crystal & symmetry & case & method & remark & result \\
\hline
Al & Fm-3m, cubic & cleavage through a sheet of As on Al sites in the (111) plane, 3.63 As atoms/nm² (1 per 4 primitive surface cells), charge-neutral supercell, cleaved between atomic layers 2.30 Å apart & RPBE on rescaled r2SCAN geometries & not checked against measurements & energy per unit cross-sectional area to cleave into two relaxed surfaces 1.068 J/m² \\
Cu & Fm-3m, cubic & cleavage on the (111) plane, cut across the 2.06 Å interlayer gap & r2SCAN+rVV10 on r2SCAN geometries & not checked against measurements & relaxed W_sep (1×1 cell, total for the two surfaces) 3.72 J/m²; rigid decohesion energy (sum over both surfaces, no relaxation) 3.74 J/m²; critical stress σc for rigid cleavage, estimated at the r²SCAN peak-stress opening 24.1 GPa \\